Computed values

formula, symmetry, functional, result
Ti3Co4Ge4, Immm, r2SCAN meta-GGA, dNN(Co–Ge) 2.30 Å; dNN(Ti–Ge) 2.69 Å
Ce2 K2 Se6 Sn1, #12, r2SCAN+rVV10, distance to the convex hull 75 meV per atom; crystal binding energy relative to isolated atoms 4.27 eV/atom; ρ 4.46 g/cm^3; formation energy with SOC -1.524 eV/atom
Hf2 Ni3 Sn2, #160, r2SCAN meta-GGA, 450 nm reflectance 45 %; 550 nm reflectance 46 %; 633 nm reflectance 47 %; 650 nm reflectance 47 %
MnFe7(PO4)8, Pm, HSE06 hybrid DFT, theoretical electronic band gap 3.2 eV